## InAl₃AsPSb₂ (space group Cm)
PBEsol+SOC results
remark: doubtful: it includes the strain energy of another functional's geometry
enthalpy of mixing ΔH_mix from the Cm end members InAl₃As₂Sb₂ and InAl₃P₂Sb₂: 4.854 meV atom⁻¹